Simulation summary

compound, space group, functional, result
Pt3Si2, I4/mmm, r2SCAN, root-mean-square band velocity at E_F 8.85 10⁵ m/s; ω_p (E ∥ a) 7.30 eV; b-axis plasma energy ħω_p 7.30 eV; plasma frequency for light polarized along c 4.00 eV
orthorhombic RuCoSc, Imma, r2SCAN, root-mean-square band velocity at E_F 4.16 10⁵ m/s; ω_p (E ∥ a) 2.98 eV; b-axis plasma energy ħω_p 4.28 eV; plasma frequency for light polarized along c 3.94 eV
rhombohedral Ga₂Ti₅C₃, R3̄m, r2SCAN, root-mean-square band velocity at E_F 4.56 10⁵ m/s; ω_p (E ∥ a) 4.20 eV; b-axis plasma energy ħω_p 4.20 eV; plasma frequency for light polarized along c 1.33 eV
tetragonal Nb₇BaO₉, P4/mmm, r2SCAN, root-mean-square band velocity at E_F 4.53 10⁵ m/s
GaMo₂C MAX phase, P6₃/mmc, r2SCAN, root-mean-square band velocity at E_F 5.06 10⁵ m/s; ω_p (E ∥ a) 5.85 eV; b-axis plasma energy ħω_p 5.85 eV; plasma frequency for light polarized along c 3.82 eV
cubic SnCa₃, Pm3̄m, r2SCAN, root-mean-square band velocity at E_F 2.50 10⁵ m/s
tetragonal Al₆NiLa, P4/mmm, r2SCAN, root-mean-square band velocity at E_F 7.85 10⁵ m/s; ω_p (E ∥ a) 4.50 eV; b-axis plasma energy ħω_p 4.50 eV; plasma frequency for light polarized along c 3.55 eV
tetragonal RuZr₄, I4/m, r2SCAN, root-mean-square band velocity at E_F 3.48 10⁵ m/s; ω_p (E ∥ a) 3.67 eV; b-axis plasma energy ħω_p 3.67 eV; plasma frequency for light polarized along c 5.04 eV
trigonal MgSr₂Li₆, P3̄m1, r2SCAN, root-mean-square band velocity at E_F 5.01 10⁵ m/s; ω_p (E ∥ a) 3.52 eV; b-axis plasma energy ħω_p 3.52 eV; plasma frequency for light polarized along c 3.78 eV
NbMo7, Fm-3m, r2SCAN, root-mean-square band velocity at E_F 4.72 10⁵ m/s; ω_p (E ∥ a) 6.87 eV; b-axis plasma energy ħω_p 6.87 eV; plasma frequency for light polarized along c 6.87 eV
hexagonal ReNbSi, P6̄2m, r2SCAN, root-mean-square band velocity at E_F 2.52 10⁵ m/s; ω_p (E ∥ a) 2.13 eV; b-axis plasma energy ħω_p 2.13 eV; plasma frequency for light polarized along c 3.79 eV
MoPd3, R-3m, r2SCAN, root-mean-square band velocity at E_F 4.47 10⁵ m/s; ω_p (E ∥ a) 7.26 eV; b-axis plasma energy ħω_p 7.26 eV; plasma frequency for light polarized along c 4.91 eV